Computed values

* carbon (Fd-3m), O on an interstitial site at the 90° Lomer dislocation, Burgers vector 1/2⟨110⟩, line along ⟨110⟩, glide plane (001), core structure: 5/7 ring, one defect per 10.1 Å of line: DFT (r2SCAN) (remark: the crystal between the cell's cores is strongly sheared) distance from O to its nearest atom (at the core, charge 0) 1.33 Å, Löwdin charge of O (at the core, charge 0) -0.33 e, distance of its best site from the core's centre (charge 0) 0.8 Å, excess Voronoi volume of its best site in the clean core (charge 0) 14.1 %
* silver (Fm-3m), 1/2⟨110⟩ edge dislocation with an O interstitial, b = 1/2⟨110⟩, ξ ∥ ⟨112⟩, (111) glide plane, defect repeated periodically every 9.9 Å along the line: DFT (PBEsol) distance from O to its nearest atom (at the core) 2.20 Å, Löwdin charge of O (at the core) -1.01 e, distance of its best site from the core's centre 6.4 Å, excess Voronoi volume of its best site in the clean core 4.2 %